DFT results

| Crystal | Space group | Functional | Result | measured |
|---|---|---|---|---|
| CsCl-type PdIn | - | r2SCAN meta-GGA | density 10.53 g/cm³; energy above competing phases 6 meV/atom; cohesive energy 3.82 eV/atom; states at Fermi level 0.31 per eV per atom | - |
| K6Zn2O5 | #136 | r2SCAN meta-GGA | density 2.85 g/cm³; energy above competing phases 11 meV/atom; cohesive energy 3.12 eV/atom | - |
| LiPbF3 | #221 | r2SCAN meta-GGA | density 7.79 g/cm³; energy above competing phases 25 meV/atom; cohesive energy 4.18 eV/atom | - |
| KRu2P2 | #139 | r2SCAN+rVV10 | density 5.12 g/cm³; energy above competing phases -67 meV/atom; cohesive energy 4.99 eV/atom; states at Fermi level 0.43 per eV per atom | - |
| ZnS3 | #113 | r2SCAN meta-GGA | density 2.57 g/cm³; energy above competing phases 140 meV/atom; cohesive energy 2.93 eV/atom | - |
| Na3MgSbS | #129 | r2SCAN+rVV10 | density 2.68 g/cm³; energy above competing phases 19 meV/atom; cohesive energy 2.79 eV/atom | - |
| IrPdCuSn | #216 | DFT (PBE) | density 12.83 g/cm³; energy above competing phases 80 meV/atom; cohesive energy 4.61 eV/atom; states at Fermi level 0.50 per eV per atom | - |
| CsCl-type MgPd | Pm-3m | DFT (PBE) | density 6.70 g/cm³; energy above competing phases -130 meV/atom; cohesive energy 3.33 eV/atom; states at Fermi level 0.43 per eV per atom | - |
| niobium triselenide | #11 | vdW-DF-cx | density 6.56 g/cm³; energy above competing phases 27 meV/atom; states at Fermi level 0.29 per eV per atom | NbSe3 (monoclinic, Pm): density = 6.406 g/cm³ |
| ordered Hf0.5Zr0.5TeO4 | #30 | r2SCAN+D4 | density 7.19 g/cm³; energy above competing phases 56 meV/atom | - |
| Mo3Ir | #223 | r2SCAN meta-GGA | density 13.01 g/cm³; energy above competing phases 75 meV/atom; cohesive energy 6.10 eV/atom; states at Fermi level 1.10 per eV per atom | - |
| germanium(II) selenide | #166 | r2SCAN+rVV10 | density 5.30 g/cm³; cohesive energy 3.62 eV/atom | GeSe (Pnma): cohesive energy = 642 kJ/mol (heats of formation); GeSe (orthorhombic, Pnma): density = 5.6 g/cm³ (298 K) |
| tantalum disilicide | #139 | r2SCAN meta-GGA | density 9.05 g/cm³; energy above competing phases 82 meV/atom; cohesive energy 6.14 eV/atom; states at Fermi level 0.26 per eV per atom | TaSi2 (C40, P6222): density = 9140 kg/m³ |
| LaRe4Si2 | #65 | DFT (PBE) | density 12.67 g/cm³; energy above competing phases -35 meV/atom; cohesive energy 6.81 eV/atom; states at Fermi level 0.71 per eV per atom | - |
| high-temperature clinoenstatite (MgSiO3) | C2/c | r2SCAN meta-GGA | density 3.10 g/cm³; energy above competing phases 7 meV/atom; cohesive energy 6.04 eV/atom | MgSiO3 (high clinoenstatite (triclinic)): density = 3.075 g/cm³ (298 K) |
| La2NiGa3 | #191 | r2SCAN meta-GGA | density 6.59 g/cm³; energy above competing phases 73 meV/atom; cohesive energy 4.15 eV/atom; states at Fermi level 0.90 per eV per atom | - |
| cubic double perovskite Ba2ScTaO6 | - | r2SCAN meta-GGA | density 7.09 g/cm³; energy above competing phases -103 meV/atom; cohesive energy 6.81 eV/atom | - |
| Ca2GdNbO6 | #4 | r2SCAN meta-GGA | density 5.38 g/cm³; energy above competing phases 3 meV/atom; cohesive energy 6.53 eV/atom | - |
| AcCuAlSi2 | #107 | r2SCAN meta-GGA | density 6.37 g/cm³; energy above competing phases 86 meV/atom; cohesive energy 4.47 eV/atom; states at Fermi level 0.24 per eV per atom | - |
| cesium magnesium triiodide | #194 | r2SCAN+rVV10 | density 4.46 g/cm³; energy above competing phases -17 meV/atom; cohesive energy 2.87 eV/atom | - |
| Np2CoSb3 | P4mm | r2SCAN meta-GGA | density 9.70 g/cm³; energy above competing phases 68 meV/atom; cohesive energy 4.12 eV/atom; states at Fermi level 0.55 per eV per atom | - |
| monoclinic cobalt diantimonide | - | r2SCAN meta-GGA | density 8.34 g/cm³; energy above competing phases 36 meV/atom; cohesive energy 3.36 eV/atom; states at Fermi level 0.11 per eV per atom | density = 8.34 g/cm³ (300 K) |
| Rb5TeCl3 | #129 | r2SCAN+rVV10 | density 3.36 g/cm³; cohesive energy 3.07 eV/atom | - |
| Ru2Pd2Pt | #164 | r2SCAN meta-GGA | density 14.04 g/cm³; cohesive energy 5.28 eV/atom; states at Fermi level 1.362 per eV per atom | - |